With HSE, we obtain for an As dangling bond (backed by two Ga and one In) with S in place of the As near the interface of Al2O3 on In0.5Ga0.5As(110) (0.6 Å into the In0.5Ga0.5As from interface 1, the upper (110) face of In0.5Ga0.5As against Al2O3) (remark: one site in one model; this method missed its lab check) a Fermi contact coupling of 75As at the atom carrying the most spin, charge state +1 of 31.1 MHz.